Simulation summary

formula  space group  functional  a-axis resistivity at room temperature [μΩ·cm]  resistivity ρ<sub>c</sub> at room temperature [μΩ·cm]
FeCo<sub>5</sub>Ga<sub>4</sub>  P4/mmm  DFT-PBEsol  12  18